First-principles data

compound & symmetry & system & theory & remark & result \\
\hline
CN & Pnnm & Be substitutional on N (Be$_\text{N}$), with 6.25% beryllium & rev-vdW-DF2 & doubtful: the moment doesn't fit the electron count, so bands are partly filled on this k-mesh & cell spin magnetic moment 0.868 μ_B; max. atomic spin moment m$_{s}$ 0.178 μ_B \\
Rh$_{3}$Ni & Pm$\bar{3}$m & (111) facet, 10.7-Å-thick slab & PET-OMat-S (machine-learned potential) & - & surface formation energy 1.9 J/m2 \\
CeCu2Si2 & - & (100) film, about 8 Å thick & PBEsol & - & calculated band gap 0.0 eV \\
YRh2Sn & P63/mmc & Sb substituting for Sn, 1 in 8 & BEEF-vdW & doubtful: it includes the strain energy of another functional's geometry & substitution energy E$_{sub}$ -0.2 eV \\
orthorhombic Mn2SeSO8 & Amm2, no. 38 & - & PBEsol & - & electron effective mass 1.25 mₑ \\
MoNi$_{7}$ & Amm2 & - & PBEsol & - & electronic density of states near the Fermi level (within about 0.4 eV) 1.446 states/eV per atom \\
Pt$_{4}$Ag & C2/m & - & r2SCAN & - & electronic density of states near the Fermi level (within about 0.2 eV) 1.325 states/eV per atom \\
Ag$_{3}$PdZn$_{2}$Si$_{4}$ & C2 & - & r2SCAN & - & volume 17 Å³/atom \\
Ta$_{2}$MoCrN$_{4}$ & P$\bar{6}$m2 & Cu substitutional on Cr (Cu$_\text{Cr}$), on 1 of 4 sublattice sites & r2SCAN & - & electronic density of states near the Fermi level (within about 0.4 eV) 0.364 states/eV per atom; DOS spin polarization near E$_{F}$ 14.31 %; cell spin magnetic moment 6.55 μ_B; max. atomic spin moment m$_{s}$ 2.142 μ_B \\
hP12-WB$_{2}$ & - & Se substitutional on B (Se$_\text{B}$) (site 3 of 3), on 1 of 32 sublattice sites & MS1 & doubtful: it includes the strain energy of another functional's geometry & substitution energy E$_{sub}$ 4.7 eV \\
La2Sn2O7 & Fd-3m & Re substituting for Sn, 1 in 8 & r2SCAN & - & calculated HOMO-LUMO gap 1.145 eV \\
Ti$_{4}$Nb$_{2}$CN$_{5}$ & C2/m & Cl substitutional on N (Cl$_\text{N}$) (site 3 of 3), on 1 of 15 sublattice sites & vdW-DF-C09 & - & electronic density of states near the Fermi level (within about 0.4 eV) 0.414 states/eV per atom \\
In$_{2}$AlAs$_{3}$ & C2 & (100) facet, 6.3-Å-thick slab & BLYP & - & valence band maximum below the vacuum level 4.7 eV \\
Ca$_{2}$PtZn$_{3}$Ga$_{4}$ & P$\bar{4}$m2 & - & HISS & - & electronic density of states near the Fermi level (within about 0.4 eV) 0.361 states/eV per atom \\
TiPtAu & P4/nmm & - & PET-OMat-S (machine-learned potential) & - & min. optical phonon freq. at Γ (imag. as negative) 61.36 cm^-1 \\
SrAu$_{6}$Si & R$\bar{3}$m & - & PBEsol & without LO-TO splitting & highest optical phonon frequency at Γ 348 cm^-1 \\